PET-OMat-S (machine-learned potential) gives ordered Ge0.375Si0.625 [Pm] (-1.6% uniaxial strain along [100]) a strain energy per atom of 2.347 meV atom⁻¹ and a uniaxial stress σ (positive in tension) of -2.181 GPa. MACE-MPA-0 (machine-learned potential) predicts that In2Al2PBi3 [Pmm2] (-1.2% biaxial strain in the (010) plane) has an average volume per atom of 32.0 Å3/atom. DFT (PBEsol) gives CsCl-type RuGa a C44 of 124.7 GPa, a free-carrier plasma energy averaged over all directions of 7.542 eV, a directionally averaged resistivity–mean free path product of 5.688 10⁻¹⁶ Ω m², a Poisson's ratio from the Hill-averaged bulk and shear moduli of 0.304, a longitudinal sound speed in the polycrystalline material of 5.870 km s⁻¹ and a S-wave velocity of the polycrystalline material of 3.117 km s⁻¹. DFT (PBE) predicts that a 2D slab of indium(II) selenide (InSe) has a calculated energy band gap of 1.76 eV. DFT (PBEsol) gives Sn2Sb2Se5 [Cm] (+2.4% biaxial strain in the (001) plane, other dimensions held) a mean in-plane stress σ∥ (positive = tensile) of 2.345 GPa. DFT (PBE) predicts that HfSnSe4 [I-4] has a D_calc of 4.899 g/cm³, a mean distance to the closest neighbouring atom of 2.544 Å, a lattice parameter a of 6.221 Å, a unit-cell edge length c of 10.74 Å and a mean bond length between the Se site and its 2 nearest neighbours of 2.558 Å. DFT (PBEsol) predicts that Cs2RbInF6 [Fm-3m] has an average volume per atom of 20.9 Å3/atom. DFT (PBEsol) gives FeCoPt2 [Cmmm] an average volume per atom of 13.2 Å3/atom. PET-OMat-S (machine-learned potential) gives Ti4Hf2C5 [R-3m] a min. optical phonon freq. at Γ (imag. as negative) of 91.37 cm⁻¹. DFT (PBEsol) gives SbBiO4 [Cmcm] a min. optical phonon freq. at Γ (imag. as negative) of -152.1 cm⁻¹. MACE-MPA-0 (machine-learned potential) predicts that LiLaRu2O6 [Imm2] has a ΔHf of -1.85 eV/atom. PET-OMat-S (machine-learned potential) gives SrBaZr2O6 [Amm2] an average volume per atom of 14.9 Å3/atom. PET-MAD-S 1.6+D3(BJ) (machine-learned potential) gives ordered W0.5Mo0.5O2 [P-6m2] an incompressibility of 89 GPa. DFT (PBEsol) gives α-cristobalite-like carbon dioxide (-2.4% biaxial strain in the (001) plane) a min. optical phonon freq. at Γ (imag. as negative) of 177.1 cm⁻¹, a one-third of the trace of the high-frequency dielectric tensor of 3.330, a polarization-averaged long-wavelength refractive index of 1.825 and an optical birefringence (extraordinary minus ordinary) of 0.031. In the lab, unstrained CO2 (solid, Pa-3) shows a refractive index of 1.41 (at 589 nm). DFT (LDA) predicts that SbNbP2I2 [P-6m2] (on the lattice of SbNbP2Br2) has a calculated energy band gap of 0.00 eV. PBE+U predicts that TlCrVO4 [Pmmn] has a lattice parameter a of 6.076 Å, a lattice constant b of 13.34 Å and a unit-cell edge length c of 5.125 Å.